Simulation summary

* IrCo2Al in #123: SevenNet-0 (machine-learned potential) (remark: doubtful: it relaxed to a cell whose proportions differ from the given one's by over 8%) lowest optical phonon frequency at Γ (imaginary shown as negative) 106.5 cm^-1